Computed values

HgCdTe2 (P3m1), (10-10) surface, ending in half a plane of HgTe over CdTe, from the bulk band edges; HSE06; ionization potential: 5.40 eV